{"formula": "the gas-phase dissociative electron attachment e⁻ + CoOBr → CoBr⁻ + O", "xc": "ωB97M-V//ωB97X-D3(BJ)", "remark": "not checked against measurements; unsure, as CCSD(T) disagrees; a ground state's spin is unsure", "thermochemical threshold at 0 K [eV]": 2.42}